Simulation summary

Crystal, Space group, System, Theory, Remark, Result
"Zr(NMe2)4 adsorbed on fluorinated anatase TiO2(101), with 5.2 terminal F and 5.2 bridging F per nm²", -, "non-dissociative adsorption, θ = 0.86 nm⁻²", RPBE-D3//r2SCAN+rVV10, "not checked against measurements; its spin isn't that in which it was relaxed; the gap nearly closes, so it's sensitive to the cell and method; at best metastable, as a reacted form is lower in r2SCAN+rVV10", "E_slab+ads − E_slab − E_ads,free -1.85 eV"
otherwise clean InN(10-10), -, "reaction NH3(g) + C2H5* → NH2* + C2H6(g) (exchange with a surface group; the molecule's H atom bonds to the surface group's C atom, and the rest of the molecule stays on the surface) at a surface In atom, a neighbouring N bears H, 1.61 nm² cell", r2SCAN+rVV10, -, "zero-point vibrational contribution to the activation energy out of the adsorbed precursor state -0.14 eV; ZPE contribution to the saddle-point energy relative to the separated reactants -0.04 eV; change in the pre-reaction adsorption energy on including ZPE 0.10 eV; ΔE_ZPE of the overall reaction, from separated reactants to separated products 0.05 eV"
orthorhombic TiSi2 (titanium disilicide), Fddd, "unsupported (001) film with a thickness of 2.98 nm, made, a < b < c setting, 14 atomic layers thick, ordered N adlayer on the top surface at 5.1 atoms/nm², T = 300 K, transport along [1-10]", PBEsol on rescaled r2SCAN geometries, not checked against measurements; functionals differ widely on its moments, ballistic Landauer conductance per unit width at μ − EF = -0.2 eV 20.8 G₀/nm; ballistic Landauer conductance per unit width at μ − EF = -0.1 eV 19.2 G₀/nm; ballistic Landauer conductance per unit width at μ − EF = +0.1 eV 17.3 G₀/nm; ballistic Landauer conductance per unit width at μ − EF = +0.2 eV 17.7 G₀/nm
Ru(0001) (clean), -, "band of the C-H stretch of CH bonded to two C and Ru (the lower in wavenumber of 2 such; one mode per cell) at the reacting site after the step Cu(acac)2 → Cu(acac)* + acac*, 1.0 nm² per periodic cell", r2SCAN+rVV10, not checked against measurements; the product may have lower forms, out-of-plane IR intensity per cell 0.1 km/mol
the aqueous oxidation of the Ge-H bond of GeH(GeH3)(OH)-H (a cluster model of germanium) by H2O2, -, "3 further explicit waters, etchant at 1 mol/L, multistep oxidation", ωB97M-V/SMD//B3LYP-D4, this method missed its lab check; the change with temperature is unreliable; ωB97M-V's barriers for Ge and SiGe are far above those from measured etch rates, Gibbs free energy of activation ΔG‡ at 80 °C for the greatest climb from the reactants or any previously reached minimum 164.4 kJ mol⁻¹; log10 of the per-bond transition state theory rate in s⁻¹ at 80 °C in 1 M etchant -11.4
amorphous InGaZnO4 with a surface OH density of 6.9 nm⁻², -, "band of the W-O stretch of O bonded to Ga and W (mixed with the Ga-O stretch of O bonded to Ga and W; one mode per cell) at the reacting site after the step O-H* + WF6 → O-WF5* + HF, 1.2 nm² per periodic cell", rev-vdW-DF2, "one small patch, and a learned potential made the glass; the product may have lower forms", mean bond distance of the stretching bonds 1.808 Å
C on O's site near the interface of amorphous SiO2 on β-Ga2O3(-201), -, "interface 1, 3.2 Å deep in β-Ga2O3", HSE06, one site in one model; a metastable level; includes a wider rearrangement of the stack; an unsure charge correction; its depth differs with its charge; this method missed its lab check, (+6/+5) trap energy level above the β-Ga2O3 valence band (ET − EV) 3.70 eV
unmodified iridium (111), -, "ordered monolayer of the alkyne C6H10 (R-C≡CH → RCC* + ½ H2, R = butyl), Γ = 5.24 molecules nm⁻², 1/cell", rev-vdW-DF2, this kind of calculation missed its lab check, "coating thickness t (highest atom of the surface before coating to highest atom of the monolayer, H ignored) 7.1 Å"
tetragonal Nb4N3, I4/mmm, "vanadium diffusion via vacancies, replacing niobium, with a niobium-site vacancy as its partner", optB86b-vdW on r2SCAN geometries, the same calculation in r2SCAN missed its lab check, diffusion activation energy at constant vacancy concentration 3.12 eV
metathesis reaction SiH2I2 + SiH(CH3)3 → SiH3I + SiI(CH3)3 in the gas phase, -, -, transition-state theory with Eckart tunneling on PW6B95-D3(BJ)//ωB97X-D3(BJ), "not checked against measurements; part of the path wasn't followed, so the barrier may be higher", base-10 logarithm of the limiting high-pressure rate constant k∞ in cm³ molecule⁻¹ s⁻¹ at 100 °C -32.4; base-10 logarithm of the limiting high-pressure rate constant k∞ in cm³ molecule⁻¹ s⁻¹ at 200 °C -28.6; base-10 logarithm of the limiting high-pressure rate constant k∞ in cm³ molecule⁻¹ s⁻¹ at 300 °C -26.1; base-10 logarithm of the limiting high-pressure rate constant k∞ in cm³ molecule⁻¹ s⁻¹ at 400 °C -24.4
cubic RhSi (rhodium monosilicide), P213, "B20 structure, uniaxial tension along [110]", r2SCAN, -, elastic strain energy per atom under a tensile strain of 11.1% 93.4 meV per atom; elastic strain energy per atom under a tensile strain of 11.5% 99.0 meV per atom; elastic strain energy per atom under a tensile strain of 12.5% 112.1 meV per atom; elastic strain energy per atom under a tensile strain of 12.8% 116.0 meV per atom; elastic strain energy per atom under a tensile strain of 13.1% 120.2 meV per atom; elastic strain energy per atom under a tensile strain of 13.8% 127.9 meV per atom
O-for-C substitution in the near-interface region of SiO2 on polar-oriented 4H-SiC, -, "distance 6.2 Å into the 4H-SiC layer from interface 2, 4H-SiC C-face (000-1) / SiO2, site with 4 bonds to Si", HSE06, one site in one model; this method missed its lab check, "E(+1/0) − EV, with EV of amorphous SiO2 4.83 eV; trap depth below the conduction band of amorphous SiO2, +1/0 transition 2.64 eV"